Calculated properties

BaLaAu2Sn2 (space group P-3m1) (uniaxial [0001] strain of +1.5%, laterally clamped) was studied in LDA, where its density of states within about 0.2 eV of the Fermi level equals 0.657 states/eV per atom.

Zr4Ta4SiGe3 (space group Amm2) was studied in PET-MAD-S 1.6 (machine-learned potential), where its volume equals 19 Å³ per atom.

Within GGA-PBEsol, ZrTiZnGa (space group I-4m2) is found to have a resistivity at 300 K of 35 μΩ cm.

Within r²SCAN, Sc3Sb2Se (space group Immm) (-2.4% uniaxial strain along [100]) is found to have a longest distance from Se to its first shell of neighbours of 2.891 Å and a mean transverse strain of 0.669 %.

RuPt (space group P4/mmm) (shear strain of +2.25% between the [100] and [001] directions) was studied in GAM (remark: without LO-TO splitting), where its highest zone-center phonon frequency equals 215 cm⁻¹.

Pb4Bi2O (space group I4/mmm) was studied in TASK, where its computed band gap equals 0.0 eV.

Ta3Mo5 (space group P-4m2) was studied in LDA (remark: doubtful: it includes the strain energy of another functional's geometry), where its formation energy equals -0.1 eV per atom.

Within r2SCAN+D3(BJ), Mg2PN3 (space group Cmc21) (+0.5% uniaxial strain along [001]) is found to have a static dielectric constant of 9.

InHgBi2P2 (space group Pm) was studied in LDA, where its density of states within about 0.2 eV of the Fermi level equals 0.396 states/eV per atom.

Within GGA-PBEsol, LaLuY2O6 (space group Pm) (-0.5% uniaxial strain parallel to [100]) is found to have a lowest optical phonon at the zone centre (negative if imaginary) of 81.08 cm⁻¹, a mean electronic relative permittivity of 4.657 and a long-wavelength refractive index (mean over directions) of 2.158.

HfTaSe2Te2 (space group P2/m) was studied in r2SCAN+D3(BJ), where its mean distance from the Ta site to its 6 nearest neighbours equals 2.740 Å.

Within rev-vdW-DF2, MgScPt (space group Cmcm) (-4.5% biaxial strain in the (001) plane) is found to have a volume of 18 Å³ per atom.

Within GGA-PBEsol, Hf2TaNbC4 (space group I4/mmm) is found to have a volume of 12 Å³ per atom.

TiV2Sn (space group Ama2) was studied in revTPSS, where its computed band gap equals 0.0 eV.

Within PET-OMAD-S (machine-learned potential), MgTlSb (space group P4/nmm) is found to have an elastic constant C44 of 2.14 GPa, a Poisson's ratio (Hill average) of 0.388, a longitudinal speed of sound in a polycrystal of 2.456 km/s, a transverse speed of sound in a polycrystal of 1.051 km/s and an elastic Debye temperature of 115.9 K.

Within r²SCAN, MgSb4O8 (space group P-1) is found to have a mean electron effective mass of 1.33 electron masses.

Within GGA-PBEsol, Pb3ZnSeTe3 (space group Amm2) (remark: without LO-TO splitting) is found to have a highest zone-center phonon frequency of 152 cm⁻¹.

Ca2MnN2 (space group C2/m) was studied in GGA-PBEsol (remark: not the ground state), where its density of states within about 0.4 eV of the Fermi level equals 0.503 states/eV per atom, its spin polarisation near the Fermi level equals 33.86 %, its highest zone-centre vibration of the computed cell equals 711.8 cm⁻¹ and its largest spin moment on one atom equals 0.755 μB.

Within GGA-PBEsol, CsKBe2Br6 (space group Cm) ((100) biaxial strain, ε = -1.5%) (remark: without LO-TO splitting) is found to have a highest zone-center phonon frequency of 548 cm⁻¹.

Within LDA, Ba2SrS3 (space group P-3m1) is found to have a mean electron effective mass of 0.43 electron masses.

Within LDA, Cs2CaSe2 (space group Ibam) is found to have a hole mass (harmonic mean over directions) of 0.940 m_e.

Within optB88-vdW, Sc4Au6CuAg (space group I4mm) (remark: doubtful: it includes the strain energy of another functional's geometry) is found to have a formation energy of -0.8 eV per atom.

Within mTASK, BeNa2I3Br (space group Cm) (remark: doubtful) is found to have a mean electron effective mass of 1.05 electron masses.

Within SCAN, YLiAu4 (space group R3m) (remark: doubtful: it includes the strain energy of another functional's geometry) is found to have a formation energy of -0.7 eV per atom.

Within WC, Pt4Au (space group C2/m) is found to have a density of states within about 0.2 eV of the Fermi level of 1.450 states/eV per atom.

InCuHgSiS4 (space group I-4) was studied in r²SCAN, where its density equals 5.135 g/cm³, its mean distance to the nearest neighbour equals 2.336 Å, its lattice constant a equals 6.451 Å, its lattice constant c equals 8.318 Å and its mean distance from the In site to its 4 nearest neighbours equals 2.663 Å.

Within MS2, AcAgOSe (space group P4/nmm) is found to have a formation energy of -2.1 eV per atom.

MgZn3S3Se (space group R3m) was studied in HSE, where its computed band gap equals 3.2 eV.

InNbO4 (space group P2/c) (at 4 GPa) was studied in GGA-PBEsol, where its computed band gap equals 3.3 eV.

Within LDA, MgSe2 (space group R-3m) ((0001) biaxial strain, ε = +3.6%) is found to have a volume of 26 Å³ per atom.

Within MACE-MPA-0 (machine-learned potential), Li2ZnSnSeTe3 (space group Cm) (remark: without LO-TO splitting) is found to have a highest zone-center phonon frequency of 336 cm⁻¹.

Al3B2P3As2 (space group R3m) ((0001) biaxial strain, ε = +0.75%) was studied in HSE, where its strain normal to the (0001) plane equals -0.310 %.